DFT results

harmonic transition-state theory on rev-vdW-DF2 run on the reaction BH2I* → BH2* + I* on Mo(321) (remark: this method missed its lab check on barriers; no saddle was found on the path) finished: log10 of the site-normalized backward rate constant in s⁻¹ at unit coverages, 300 °C = 0.9, log10 of the probability of reaction per surface impingement from the gas at 300 °C = 0.0
harmonic transition-state theory on rev-vdW-DF2 run on reaction Ru(C2H5)Cp(CO)2* → Ru(cyclo[CCHCHCHCH])(C2H5)(CO)2* + H* on Ru(10-11) (remark: this method missed its lab check on barriers; a ligand is bound by another atom than usual; a pose with a barely broken bond is lower) finished: log10 of the site-normalized backward rate constant in s⁻¹ at unit coverages, 300 °C = -3.4